Q: What does HSE06 ΔSCF on r2SCAN+rVV10 geometries give for a surface Hf atom (bonded to 6 O, and to F of the adsorbate; 1.8 Å below the adsorbate-free surface's top heavy atom; one of 2 alike) beside intact adsorbed TiF4 on hydroxylated m-HfO2(-111) with terminal and bridging OH coverages of 2.3 and 2.3 nm⁻² (surface coverage 0.76 nm⁻²) (remark: its lab check passed, but had no case like this; its calibration, in a metal, may not carry over; less sure for a transition metal in a compound)?
A: The E_B(Hf 4f7/2) (adsorbate-free surface E_vac = 0, calibrated to one experimental line) is 21.52 eV.